Calculated properties

Crystal  Space group  Method  Result
calcium yttrium copper sulfide CaYCuS3  Pnma  DFT-r2SCAN  nearest neighbours (Cu–S) 2.28 Å; nearest neighbours (Y–S) 2.74 Å; nearest neighbours (Ca–S) 2.86 Å
Eu(BF4)2  C2/m  DFT-r2SCAN  nearest neighbours (B–F) 1.39 Å; nearest neighbours (Eu–F) 2.53 Å
SrSn2Br6·5H2O  C2/c  r²SCAN+rVV10  nearest neighbours (O–H) 0.97 Å; nearest neighbours (H–Br) 2.33 Å; nearest neighbours (Sr–O) 2.50 Å; nearest neighbours (Sn–Br) 2.75 Å
Na3AcNp2Te6  C2/m  r²SCAN+rVV10  nearest neighbours (Na–Te) 3.18 Å; nearest neighbours (Np–Te) 3.18 Å; nearest neighbours (Ac–Te) 3.30 Å
CuAs2O6  P4_2/mnm  r²SCAN+U  nearest neighbours (As–O) 1.83 Å; nearest neighbours (Cu–O) 1.96 Å
cesium uranium telluride Cs2U2Te5  Cmce  r²SCAN+rVV10  nearest neighbours (U–Te) 3.10 Å; nearest neighbours (Cs–Te) 3.75 Å
GdAl  Pbcm  DFT-r2SCAN  nearest neighbours (Al–Al) 2.71 Å; nearest neighbours (Gd–Al) 3.10 Å
CsNpWO6  Imma  DFT-r2SCAN  nearest neighbours (W–O) 1.91 Å; nearest neighbours (Np–O) 2.10 Å; nearest neighbours (Cs–O) 3.38 Å
Co-Al compound Co2Al9  P2_1/c  DFT-r2SCAN  nearest neighbours (Co–Al) 2.36 Å
Na4MnSbO6  P1  r²SCAN+U  nearest neighbours (Sb–O) 1.96 Å; nearest neighbours (Mn–O) 1.97 Å; nearest neighbours (Na–O) 2.23 Å
HfZr2NiIr2Ga3  Amm2  DFT-r2SCAN  nearest neighbours (Ni–Ga) 2.49 Å; nearest neighbours (Ir–Ga) 2.71 Å; nearest neighbours (Hf–Ir) 2.75 Å; nearest neighbours (Zr–Ir) 2.77 Å
cesium promethium chromium oxide CsPmCr2O8  P-3m1  DFT-r2SCAN  nearest neighbours (Cr–O) 1.60 Å; nearest neighbours (Pm–O) 2.32 Å; nearest neighbours (Cs–O) 3.26 Å
Cs3Pu(PO4)2  C2/m  r²SCAN+U  nearest neighbours (P–O) 1.52 Å; nearest neighbours (Pu–O) 2.35 Å; nearest neighbours (Cs–O) 2.92 Å
barium vanadium sulfide Ba3V4S13  C2/c  r²SCAN+rVV10  nearest neighbours (V–S) 2.07 Å; nearest neighbours (Ba–S) 3.12 Å
lanthanum cerium nitride La4CeN5  I4  DFT-r2SCAN  nearest neighbours (Ce–N) 2.44 Å; nearest neighbours (La–N) 2.60 Å
A15 V3Ga  -  DFT-r2SCAN  nearest neighbours (V–V) 2.41 Å; nearest neighbours (V–Ga) 2.69 Å
HAs2PO6  P21/c  r²SCAN+rVV10  nearest neighbours (H–O) 0.99 Å; nearest neighbours (P–O) 1.51 Å; nearest neighbours (As–O) 1.76 Å
CsCl-type NiBe  -  DFT-r2SCAN  nearest neighbours (Ni–Be) 2.24 Å
rubidium thallium iron chloride RbTlFeCl5  C2/c  r²SCAN+U+rVV10  nearest neighbours (Fe–Cl) 2.19 Å; nearest neighbours (Tl–Cl) 2.79 Å; nearest neighbours (Rb–Cl) 3.16 Å
Ra2CaPoO6  Fm-3m  DFT-r2SCAN  nearest neighbours (Po–O) 2.05 Å; nearest neighbours (Ca–O) 2.30 Å; nearest neighbours (Ra–O) 3.07 Å
Mg-Pd-Au compound MgPd3Au2  P-62m  DFT-r2SCAN  nearest neighbours (Pd–Au) 2.81 Å; nearest neighbours (Mg–Pd) 2.83 Å
copper platinum selenide Cu2PtSe4  Imma  DFT-r2SCAN  nearest neighbours (Cu–Se) 2.37 Å; nearest neighbours (Pt–Se) 2.51 Å
La-Fe-Sn compound La3Fe2Sn7  Cmmm  DFT-r2SCAN  nearest neighbours (Fe–Sn) 2.54 Å; nearest neighbours (La–Sn) 3.32 Å
CaMg4In5  P4/mmm  DFT-r2SCAN  nearest neighbours (Mg–In) 3.09 Å; nearest neighbours (Ca–In) 3.35 Å
C7H7ClN2S  P-1  r²SCAN+rVV10  nearest neighbours (H–N) 1.01 Å; nearest neighbours (C–H) 1.08 Å; nearest neighbours (C–N) 1.33 Å; nearest neighbours (C–C) 1.38 Å; nearest neighbours (C–S) 1.70 Å; nearest neighbours (C–Cl) 1.74 Å
C28H24Cu2N6O12  P-1  r²SCAN+rVV10  nearest neighbours (H–O) 0.99 Å; nearest neighbours (H–C) 1.08 Å; nearest neighbours (N–O) 1.24 Å; nearest neighbours (C–O) 1.25 Å; nearest neighbours (N–C) 1.32 Å; nearest neighbours (C–C) 1.36 Å
vanadium chromium boride VCrB  Pnma  DFT-r2SCAN  nearest neighbours (Cr–B) 2.12 Å; nearest neighbours (V–B) 2.25 Å
CaZnGaAl2  I4mm  DFT-r2SCAN  nearest neighbours (Zn–Ga) 2.46 Å; nearest neighbours (Zn–Al) 2.58 Å; nearest neighbours (Ca–Ga) 3.16 Å
TeSe3O  P1  r²SCAN+rVV10  nearest neighbours (Te–O) 1.87 Å; nearest neighbours (Se–Se) 2.30 Å; nearest neighbours (Te–Se) 2.42 Å
potassium copper magnesium fluoride K4Cu3MgF12  Cmmm  DFT-r2SCAN  nearest neighbours (Cu–F) 1.95 Å; nearest neighbours (Mg–F) 1.98 Å; nearest neighbours (K–F) 2.80 Å
Mg-Pd-Ga compound MgPd2Ga8  C2/m  DFT-r2SCAN  nearest neighbours (Pd–Ga) 2.51 Å; nearest neighbours (Ga–Ga) 2.56 Å; nearest neighbours (Mg–Pd) 2.69 Å
barium calcium boride BaCaB12  Fm-3m  DFT-r2SCAN  nearest neighbours (B–B) 1.71 Å; nearest neighbours (Ba–B) 3.10 Å; nearest neighbours (Ca–B) 3.10 Å